DFT results

At the HSE06 on r2SCAN geometries level, an O atom (bonded to 4 Ga; 2.78 Å from the defect) at an O vacancy holding one H (charge -1; as H on metal; the missing O was bonded to 3 Ga; nearest metals Ga at 1.4 Å, Ga at 1.5 Å, Ga at 2.6 Å, Ga at 2.8 Å and Ga at 3.4 Å) in glassy Ga2O3 (remark: such values missed their lab check; a learned potential made the glass; the structure isn't a minimum in HSE06; metals trap two of the electrons) shows a nuclear quadrupole coupling constant C_Q of ¹⁷O of -2.10 MHz.
At the r²SCAN level, an O atom (bonded to 3 In and 1 Ga at 1.93 to 2.24 Å) in a-In-Ga-O (cation ratio In:Ga = 3:1) (sample 5, generated by quenching, no defect introduced) (remark: such values missed their lab check; a learned potential made the glass) shows a nuclear quadrupole coupling constant C_Q of ¹⁷O of 2.44 MHz and a quadrupole asymmetry parameter η of 0.16.
At the LAK on r2SCAN geometries level, an O atom (neighbours In at 2.10 Å (which has 5 O), In at 2.18 Å (5 O), In at 2.19 Å (3 O), In at 2.29 Å (5 O); 2.51 Å from the defect) at an O vacancy holding two H (charge 0; as two H on metals; the missing O was bonded to 4 In; nearest metals In at 2.1 Å, In at 2.2 Å, In at 2.4 Å, In at 2.9 Å and In at 3.9 Å) in glassy In2O3 (remark: such values missed their lab check; a learned potential made the glass) shows a nuclear quadrupole coupling constant C_Q of ¹⁷O of 1.49 MHz and a quadrupole asymmetry parameter η of 0.77.
At the r²SCAN level, an O atom (bonded to 2 In, 1 Ga and 1 Zn at 1.85 to 2.26 Å) in amorphous In-Ga-Zn-O (In:Ga:Zn = 3:2:1) (sample 4, generated by quenching, no defect introduced) (remark: such values missed their lab check; a learned potential made the glass) shows a nuclear quadrupole coupling constant C_Q of ¹⁷O of -2.81 MHz and a quadrupole asymmetry parameter η of 0.38.
At the r²SCAN level, an O atom (bonded to 1 In and 3 Zn; 2.79 Å from the defect) at an O vacancy (charge +2; the missing O was bonded to 2 In and 2 Zn; nearest metals Zn at 2.1 Å, Zn at 2.2 Å, In at 2.3 Å, In at 2.8 Å and In at 3.3 Å) in a-In-Zn-O (cation ratio In:Zn = 1:1) (remark: such values missed their lab check; a learned potential made the glass) shows a nuclear quadrupole coupling constant C_Q of ¹⁷O of 1.66 MHz and a quadrupole asymmetry parameter η of 0.61.
At the LAK on r2SCAN geometries level, an O atom (bonded to 1 In, 2 Ga and 1 Zn; 3.19 Å from the defect) at an O vacancy with one H 2.6 Å away (charge -1; as H on metal; the missing O was bonded to 1 In, 1 Ga and 1 Zn; the metals nearest to the vacant site are In at 1.5 Å, Ga at 1.6 Å, Ga at 2.6 Å, Ga at 3.5 Å and Ga at 3.6 Å) in glassy InGaZnO4 (remark: such values missed their lab check; a learned potential made the glass; the structure isn't a minimum in HSE06; metals trap two of the electrons, and in HSE06 such forms are almost never as stable as charge +1) shows a nuclear quadrupole coupling constant C_Q of ¹⁷O of -1.89 MHz.
At the HSE06 on r2SCAN geometries level, an O atom (bonded to 2 Ga and 1 Zn; 2.86 Å from the defect) at an O vacancy holding one H (charge -1; as H on metal; the missing O was bonded to 1 Ga and 2 Zn; nearest metals Zn at 1.3 Å, Zn at 2.0 Å, Ga at 2.7 Å, Ga at 3.2 Å and Ga at 3.4 Å) in a-Ga-Zn-O (cation ratio Ga:Zn = 1:2) (remark: such values missed their lab check; a learned potential made the glass; metals trap two of the electrons, and in HSE06 such forms are almost never as stable as charge +1) shows a nuclear quadrupole coupling constant C_Q of ¹⁷O of 5.99 MHz.
According to r²SCAN, an O atom (bonded to 3 Ga; 3.60 Å from the defect) at an O vacancy holding one H (charge -1; as H on metal; the missing O was bonded to 2 Ga and 1 Zn; nearest metals Ga at 1.5 Å, Ga at 1.7 Å, Zn at 2.3 Å, Ga at 3.2 Å and Ga at 3.3 Å) in amorphous In-Ga-Zn oxide (In:Ga:Zn = 1:3:2) (remark: such values missed their lab check; a learned potential made the glass; metals trap two of the electrons, and in HSE06 such forms are almost never as stable as charge +1) has a nuclear quadrupole coupling constant C_Q of ¹⁷O of 6.28 MHz and a quadrupole asymmetry parameter η of 0.13.
According to r²SCAN, an O atom (bonded to 4 In; 2.61 Å from the defect) at an O vacancy (charge +2; the missing O was bonded to 3 In; nearest metals In at 2.3 Å, In at 2.5 Å, In at 2.8 Å, In at 3.2 Å and In at 3.2 Å) in a-In-Zn-O (cation ratio In:Zn = 5:1) (remark: such values missed their lab check; a learned potential made the glass; the sign means little, as η is near 1) has a nuclear quadrupole coupling constant C_Q of ¹⁷O of -3.30 MHz and a quadrupole asymmetry parameter η of 0.90.
At the LAK on r2SCAN geometries level, an O atom (bonded to 3 In and 1 Zn; 3.52 Å from the defect) at an O vacancy (charge 0; the missing O was bonded to 2 In and 2 Zn; nearest metals In at 1.5 Å, Zn at 1.9 Å, Zn at 2.4 Å, In at 2.5 Å and Zn at 2.9 Å) in amorphous In-Zn oxide (In:Zn = 1:2) (remark: such values missed their lab check; a learned potential made the glass; includes a lasting rearrangement of the glass) shows a nuclear quadrupole coupling constant C_Q of ¹⁷O of -2.55 MHz.
According to r²SCAN, an O atom (bonded to 4 Zn at 1.81 to 2.41 Å) in amorphous Ga-Zn oxide (Ga:Zn = 1:5) (defect-free, quenched sample 7) (remark: such values missed their lab check; a learned potential made the glass) has a nuclear quadrupole coupling constant C_Q of ¹⁷O of 3.66 MHz and a quadrupole asymmetry parameter η of 0.68.
According to HSE06 on r2SCAN geometries, an O atom (bonded to 2 In and 2 Zn at 1.97 to 2.29 Å) in amorphous In-Ga-Zn-O (In:Ga:Zn = 1:1:2) (sample 8, generated by quenching, no defect introduced) (remark: such values missed their lab check; a learned potential made the glass; the sign means little, as η is near 1) has a nuclear quadrupole coupling constant C_Q of ¹⁷O of 1.63 MHz.
According to HSE06 on r2SCAN geometries, an O atom (bonded to 4 In and 1 Zn; to 4 In without the defect; 3.98 Å from the defect) at interstitial H (charge -1; as a hydroxyl; nearest metals Zn at 2.5 Å, Zn at 2.7 Å, In at 2.7 Å, In at 3.0 Å and In at 3.0 Å) in a-In-Zn-O (cation ratio In:Zn = 2:1) (remark: such values missed their lab check; a learned potential made the glass; the structure isn't a minimum in HSE06; it may ionize in a larger cell; metals trap two of the electrons, and in HSE06 such forms are almost never as stable as charge +1; includes a lasting rearrangement of the glass) has a nuclear quadrupole coupling constant C_Q of ¹⁷O of 1.70 MHz.
At the HSE06 on r2SCAN geometries level, an O atom (bonded to 4 In; 3.32 Å from the defect) at an O vacancy (charge 0; the missing O was bonded to 1 In and 2 Ga; nearest metals Ga at 1.7 Å, Ga at 2.0 Å, In at 2.4 Å, In at 2.9 Å and Ga at 3.7 Å) in a-In-Ga-O (cation ratio In:Ga = 2:1) (remark: such values missed their lab check; a learned potential made the glass; it may ionize in a larger cell; the sign means little, as η is near 1) shows a nuclear quadrupole coupling constant C_Q of ¹⁷O of -2.32 MHz.
At the r²SCAN level, an O atom (bonded to 3 Ga; 3.43 Å from the defect) at an O vacancy holding one H (charge +1; as H on metal; the missing O was bonded to 2 Ga and 2 Zn; nearest metals Zn at 1.9 Å, Ga at 1.9 Å, Zn at 2.4 Å, Ga at 2.4 Å and Zn at 3.4 Å) in a-Ga-Zn-O (cation ratio Ga:Zn = 2:1) (remark: such values missed their lab check; a learned potential made the glass) shows a nuclear quadrupole coupling constant C_Q of ¹⁷O of 4.41 MHz and a quadrupole asymmetry parameter η of 0.36.
At the LAK on r2SCAN geometries level, an O atom (bonded to 2 In and 2 Zn; 3.08 Å from the defect) at an O vacancy holding one H (charge +1; as H on metal; the missing O was bonded to 2 In and 2 Zn; nearest metals In at 1.8 Å, In at 2.1 Å, Zn at 2.4 Å, Zn at 2.7 Å and Zn at 2.9 Å) in amorphous In-Ga-Zn-O (In:Ga:Zn = 5:1:6) (remark: such values missed their lab check; a learned potential made the glass; includes a lasting rearrangement of the glass) shows a nuclear quadrupole coupling constant C_Q of ¹⁷O of -2.33 MHz.
At the LAK on r2SCAN geometries level, an O atom (bonded to 1 In, 1 Ga and 1 Zn; 3.51 Å from the defect) at interstitial H (charge +1; as a hydroxyl; nearest metals Ga at 2.4 Å, Ga at 2.6 Å, In at 2.7 Å, Ga at 2.8 Å and Ga at 3.0 Å) in amorphous In-Ga-Zn oxide (In:Ga:Zn = 2:3:1) (remark: such values missed their lab check; a learned potential made the glass) shows a nuclear quadrupole coupling constant C_Q of ¹⁷O of 5.26 MHz.
According to HSE06 on r2SCAN geometries, an O atom (bonded to 2 Ga and 1 Zn at 1.83 to 1.96 Å) in a-Ga-Zn-O (cation ratio Ga:Zn = 1:1) (sample 3, generated by quenching, no defect introduced) (remark: such values missed their lab check; a learned potential made the glass) has a nuclear quadrupole coupling constant C_Q of ¹⁷O of 5.55 MHz.
According to LAK on r2SCAN geometries, an O atom (bonded to 1 In and 2 Ga; 3.72 Å from the defect) at interstitial H (charge -1; as a hydroxyl; nearest metals Ga at 2.5 Å, In at 2.7 Å, Ga at 2.8 Å, Ga at 3.0 Å and In at 3.1 Å) in a-In-Ga-O (cation ratio In:Ga = 1:2) (remark: such values missed their lab check; a learned potential made the glass; metals trap two of the electrons, and in HSE06 such forms are almost never as stable as charge +1) has a nuclear quadrupole coupling constant C_Q of ¹⁷O of 5.26 MHz.
At the LAK on r2SCAN geometries level, an O atom (bonded to 2 Ga and 1 Zn; 2.88 Å from the defect) at an O vacancy (charge 0; the missing O was bonded to 1 Ga and 2 Zn; nearest metals Ga at 1.5 Å, Zn at 1.7 Å, Zn at 2.2 Å, Zn at 3.1 Å and Zn at 3.2 Å) in amorphous In-Ga-Zn-O (In:Ga:Zn = 1:1:4) (remark: such values missed their lab check; a learned potential made the glass) shows a nuclear quadrupole coupling constant C_Q of ¹⁷O of 4.39 MHz.
At the HSE06 on r2SCAN geometries level, an O atom (bonded to 2 In and 2 Zn; 3.46 Å from the defect) at an O vacancy (charge 0; the missing O was bonded to 2 In, 1 Ga and 1 Zn; nearest metals In at 1.7 Å, Zn at 1.9 Å, Ga at 2.1 Å, In at 2.7 Å and Zn at 3.7 Å) in amorphous In-Ga-Zn-O (In:Ga:Zn = 2:1:3) (remark: such values missed their lab check; a learned potential made the glass) shows a nuclear quadrupole coupling constant C_Q of ¹⁷O of 3.37 MHz.
According to HSE06 on r2SCAN geometries, an O atom (bonded to 3 In at 2.01 to 2.19 Å) in amorphous In-Ga-Zn-O (In:Ga:Zn = 3:1:1) (sample 8, generated by quenching, no defect introduced) (remark: such values missed their lab check; a learned potential made the glass) has a nuclear quadrupole coupling constant C_Q of ¹⁷O of 6.57 MHz.
According to r²SCAN, an O atom (bonded to 1 In and 2 Ga; 2.84 Å from the defect) at an O vacancy with one H 2.2 Å away (charge -1; as H on metal; the missing O was bonded to 1 In, 1 Ga and 2 Zn; the metals nearest to the vacant site are Zn at 1.4 Å, Ga at 1.5 Å, Zn at 2.0 Å, In at 2.4 Å and Zn at 3.4 Å) in amorphous In-Ga-Zn oxide (In:Ga:Zn = 4:2:3) (remark: such values missed their lab check; a learned potential made the glass; it may ionize in a larger cell; metals trap two of the electrons, and in HSE06 such forms are almost never as stable as charge +1) has a nuclear quadrupole coupling constant C_Q of ¹⁷O of 5.32 MHz and a quadrupole asymmetry parameter η of 0.51.
At the HSE06 on r2SCAN geometries level, an O atom (bonded to 3 Ga; 3.68 Å from the defect) at interstitial H (charge +1; as a hydroxyl; nearest metals Ga at 2.4 Å, Zn at 2.5 Å, Ga at 3.0 Å, Ga at 3.1 Å and Ga at 3.2 Å) in amorphous Ga-Zn oxide (Ga:Zn = 5:1) (remark: such values missed their lab check; a learned potential made the glass) shows a nuclear quadrupole coupling constant C_Q of ¹⁷O of 3.87 MHz.